First-principles data

We ran G0W0@ωB97X-D3(BJ)//ωB97X-D3(BJ) on gaseous GaH3(NCMe) (name: (acetonitrile)trihydridogallium) (remark: not checked against measurements) and found that its binding energy of occupied level 2 (counted from the highest, with levels of like energy grouped) is 13.1 eV, its binding energy of occupied level 3 (counted from the highest, with levels of like energy grouped) is 13.9 eV, its binding energy of occupied level 4 (counted from the highest, with levels of like energy grouped) is 16.6 eV, its binding energy of occupied level 5 (counted from the highest, with levels of like energy grouped) is 17.2 eV, its binding energy of occupied level 6 (counted from the highest, with levels of like energy grouped) is 18.6 eV and its binding energy of occupied level 7 (counted from the highest, with levels of like energy grouped) is 24.8 eV.
We ran G0W0@ωB97X-D3(BJ)//ωB97X-D3(BJ) on gaseous InCl2(OCH2CF3) (name: dichloro(2,2,2-trifluoroethoxo)indium) (remark: not checked against measurements) and found that its binding energy of occupied level 2 (counted from the highest, with levels of like energy grouped) is 11.5 eV, its binding energy of occupied level 3 (counted from the highest, with levels of like energy grouped) is 12.0 eV, its binding energy of occupied level 4 (counted from the highest, with levels of like energy grouped) is 12.3 eV, its binding energy of occupied level 5 (counted from the highest, with levels of like energy grouped) is 12.4 eV, its binding energy of occupied level 6 (counted from the highest, with levels of like energy grouped) is 13.0 eV and its binding energy of occupied level 7 (counted from the highest, with levels of like energy grouped) is 14.4 eV.
We ran G0W0@ωB97X-D3(BJ)//ωB97X-D3(BJ) on gaseous GaMe2F (name: fluorodimethylgallium) (remark: not checked against measurements) and found that its binding energy of occupied level 2 (counted from the highest, with levels of like energy grouped) is 12.4 eV, its binding energy of occupied level 3 (counted from the highest, with levels of like energy grouped) is 13.4 eV, its binding energy of occupied level 4 (counted from the highest, with levels of like energy grouped) is 14.5 eV, its binding energy of occupied level 5 (counted from the highest, with levels of like energy grouped) is 15.5 eV, its binding energy of occupied level 6 (counted from the highest, with levels of like energy grouped) is 22.4 eV and its binding energy of occupied level 7 (counted from the highest, with levels of like energy grouped) is 22.6 eV.
We ran G0W0@ωB97X-D3(BJ)//ωB97X-D3(BJ) on gaseous AlH2F (name: fluorodihydridoaluminium) (remark: not checked against measurements) and found that its binding energy of occupied level 2 (counted from the highest, with levels of like energy grouped) is 14.0 eV, its binding energy of occupied level 3 (counted from the highest, with levels of like energy grouped) is 15.2 eV, its binding energy of occupied level 4 (counted from the highest, with levels of like energy grouped) is 16.8 eV and its binding energy of occupied level 5 (counted from the highest, with levels of like energy grouped) is 36.2 eV.
We ran G0W0@ωB97X-D3(BJ)//ωB97X-D3(BJ) on gaseous TeHF (name: fluorohydridotellurium) (remark: not checked against measurements) and found that its binding energy of occupied level 2 (counted from the highest, with levels of like energy grouped) is 12.5 eV, its binding energy of occupied level 3 (counted from the highest, with levels of like energy grouped) is 15.0 eV, its binding energy of occupied level 4 (counted from the highest, with levels of like energy grouped) is 15.6 eV, its binding energy of occupied level 5 (counted from the highest, with levels of like energy grouped) is 21.0 eV and its binding energy of occupied level 6 (counted from the highest, with levels of like energy grouped) is 36.0 eV.
We ran G0W0@ωB97X-D3(BJ)//ωB97X-D3(BJ) on gaseous GaMeI2 (name: diiodo(methyl)gallium) (remark: not checked against measurements) and found that its binding energy of occupied level 2 (counted from the highest, with levels of like energy grouped) is 9.8 eV, its binding energy of occupied level 3 (counted from the highest, with levels of like energy grouped) is 9.8 eV, its binding energy of occupied level 4 (counted from the highest, with levels of like energy grouped) is 10.4 eV, its binding energy of occupied level 5 (counted from the highest, with levels of like energy grouped) is 11.1 eV, its binding energy of occupied level 6 (counted from the highest, with levels of like energy grouped) is 11.4 eV and its binding energy of occupied level 7 (counted from the highest, with levels of like energy grouped) is 14.5 eV.
We ran G0W0@ωB97X-D3(BJ)//ωB97X-D3(BJ) on gaseous SnO2 (name: tin dioxide) (remark: not checked against measurements) and found that its binding energy of occupied level 2 (counted from the highest, with levels of like energy grouped) is 12.1 eV, its binding energy of occupied level 3 (counted from the highest, with levels of like energy grouped) is 12.4 eV, its binding energy of occupied level 4 (counted from the highest, with levels of like energy grouped) is 15.1 eV and its binding energy of occupied level 5 (counted from the highest, with levels of like energy grouped) is 28.1 eV.
We ran G0W0@ωB97X-D3(BJ)//ωB97X-D3(BJ) on gaseous TeCl(NCO) (name: chloro(isocyanato)tellurium) (remark: not checked against measurements) and found that its binding energy of occupied level 2 (counted from the highest, with levels of like energy grouped) is 11.8 eV, its binding energy of occupied level 3 (counted from the highest, with levels of like energy grouped) is 12.5 eV, its binding energy of occupied level 4 (counted from the highest, with levels of like energy grouped) is 12.9 eV, its binding energy of occupied level 5 (counted from the highest, with levels of like energy grouped) is 13.3 eV, its binding energy of occupied level 6 (counted from the highest, with levels of like energy grouped) is 16.1 eV and its binding energy of occupied level 7 (counted from the highest, with levels of like energy grouped) is 16.3 eV.
When gaseous AlH(NH2)2 (name: diamidohydridoaluminium) is calculated with G0W0@ωB97X-D3(BJ)//ωB97X-D3(BJ) (remark: not checked against measurements), the binding energy of occupied level 2 (counted from the highest, with levels of like energy grouped) is 10.4 eV, the binding energy of occupied level 3 (counted from the highest, with levels of like energy grouped) is 11.7 eV, the binding energy of occupied level 4 (counted from the highest, with levels of like energy grouped) is 13.6 eV, the binding energy of occupied level 5 (counted from the highest, with levels of like energy grouped) is 15.5 eV, the binding energy of occupied level 6 (counted from the highest, with levels of like energy grouped) is 16.4 eV and the binding energy of occupied level 7 (counted from the highest, with levels of like energy grouped) is 26.1 eV.
When gaseous TeOBr2 (name: dibromooxotellurium) is calculated with G0W0@ωB97X-D3(BJ)//ωB97X-D3(BJ) (remark: not checked against measurements), the binding energy of occupied level 2 (counted from the highest, with levels of like energy grouped) is 10.8 eV, the binding energy of occupied level 3 (counted from the highest, with levels of like energy grouped) is 11.0 eV, the binding energy of occupied level 4 (counted from the highest, with levels of like energy grouped) is 11.2 eV, the binding energy of occupied level 5 (counted from the highest, with levels of like energy grouped) is 11.5 eV, the binding energy of occupied level 6 (counted from the highest, with levels of like energy grouped) is 11.8 eV and the binding energy of occupied level 7 (counted from the highest, with levels of like energy grouped) is 13.3 eV.
We ran G0W0@ωB97X-D3(BJ)//ωB97X-D3(BJ) on gaseous GaCpCl2 (name: dichloro(cyclopentadienyl)gallium) (remark: not checked against measurements) and found that its binding energy of occupied level 2 (counted from the highest, with levels of like energy grouped) is 11.5 eV, its binding energy of occupied level 3 (counted from the highest, with levels of like energy grouped) is 11.7 eV, its binding energy of occupied level 4 (counted from the highest, with levels of like energy grouped) is 12.2 eV, its binding energy of occupied level 5 (counted from the highest, with levels of like energy grouped) is 12.8 eV, its binding energy of occupied level 6 (counted from the highest, with levels of like energy grouped) is 13.4 eV and its binding energy of occupied level 7 (counted from the highest, with levels of like energy grouped) is 13.7 eV.
When gaseous Cd(OH)2 (name: dihydroxocadmium) is calculated with G0W0@ωB97X-D3(BJ)//ωB97X-D3(BJ) (remark: not checked against measurements), the binding energy of occupied level 2 (counted from the highest, with levels of like energy grouped) is 11.3 eV, the binding energy of occupied level 3 (counted from the highest, with levels of like energy grouped) is 11.7 eV, the binding energy of occupied level 4 (counted from the highest, with levels of like energy grouped) is 14.7 eV, the binding energy of occupied level 5 (counted from the highest, with levels of like energy grouped) is 15.2 eV, the binding energy of occupied level 6 (counted from the highest, with levels of like energy grouped) is 18.7 eV and the binding energy of occupied level 7 (counted from the highest, with levels of like energy grouped) is 19.1 eV.